First-principles data

| compound | space group | case | method | remark | result |
|---|---|---|---|---|---|
| indium gallium oxide (amorphous, 3 In per 1 Ga) | - | O atom (bonded to 2 In and 1 Ga; 3.11 Å from the defect) at interstitial H (charge -1; as a hydroxyl; nearest metals Ga at 2.5 Å, In at 2.6 Å, In at 2.9 Å, Ga at 3.0 Å and In at 3.1 Å) | LAK on r²SCAN geometries | such values missed their lab check; a learned potential made the glass; metals trap two of the electrons, and in HSE06 such forms are almost never as stable as charge +1 | oxygen-17 quadrupolar coupling C_Q 5.61 MHz |
| melt-quenched amorphous InGaZnO4 (quench rate 270 K/ps) | - | Ga atom (bonded to 4 O; to 5 O without the defect; 2.10 Å from the defect) at an O vacancy (charge +2; the missing O was bonded to 1 In and 2 Ga; nearest metals Ga at 2.1 Å, In at 2.2 Å, Ga at 2.4 Å, Zn at 3.0 Å and Ga at 3.0 Å) | r²SCAN | not checked against measurements; a learned potential made the glass; includes a lasting rearrangement of the glass; without the cell's charged background, about 0.2 eV higher per unit of positive charge; with the core hole its sign may differ | Ga 1s binding energy shift without final-state effects, relative to the Ga average in the defect-free film -0.13 eV; change in the atom's initial-state Ga 1s binding energy on introducing the defect -0.09 eV |
| cobalt (Co) | P63/mmc | cleavage fracture along a (0001) sheet of H_i defects, Γ_H = 6.37 nm⁻² (1 per 3 primitive 2D cells), cell charge q = 0, cleaved between atomic planes spaced by 1.98 Å | r²SCAN on rescaled PBEsol geometries | not checked against measurements | change in unrelaxed cleavage energy per H atom with respect to the pristine crystal -0.75 eV; rigid-block cohesive strength estimated at the separation of maximum traction in PBEsol 31.2 GPa; relative shift of the maximum traction from the pure-crystal value, estimated at the opening of maximum traction in PBEsol -9.6 % |
| surface reaction CH3C(CH3)N_ads → CH3C(CH2)N_ads + H_ads on CoSi(100), Co/Si termination | - | - | optB88-vdW//rev-vdW-DF2 | not checked against measurements | energy change of the surface reaction, each species adsorbed on its own 0.62 eV |
| the gas-phase reaction Ti(MeCp)Et3 → Ti(MeCp)Et2 + Et | - | - | a collision-limit estimate on ωB97M-V//PBE0-D3(BJ) | not checked against measurements | log10 of the upper limit to the high-pressure-limit rate constant (s⁻¹) at 200 °C -3.0; log10 of the upper limit to the high-pressure-limit rate constant (s⁻¹) at 300 °C 0.9; log10 of the upper limit to the high-pressure-limit rate constant (s⁻¹) at 400 °C 3.7 |
| Si(100)-(2×1):Cl with one Cl on each dimer atom | - | etch step (*Si)2SiCl2 + Cl(g) → (*Si)SiCl3 + *Si• (Cl• breaking the Si-Si back bond; once the site has reacted with 1 Cl2), in-plane supercell area: 1.18 nm2 | r²SCAN+rVV10 | this method missed its lab check on barriers; includes the strain of a crowded layer; semilocal DFT tends to lower or remove radicals' barriers; the path was followed in a higher electronic state; the saddle may be that of another motion | activation energy from the adsorbed state 0.12 eV; energy barrier for the back reaction 2.31 eV |
| bare TiN(100) | - | etch step HF(g) → F (on 1 Ti) + H (on 1 N) (HF splitting its H-F bond, starting over Ti and N), 1.16 nm² cell | r²SCAN+rVV10 | - | ZPVE correction to ΔE_rxn (product relative to separated reactants) 0.07 eV |
| dissociative electron attachment to gas-phase WO2H yielding W(O)H⁻ + O | - | - | CCSD(T)//ωB97X-D3(BJ) | not checked against measurements; some of this molecule's thresholds have a large triples correction | thermodynamic threshold energy at 0 K 5.86 eV |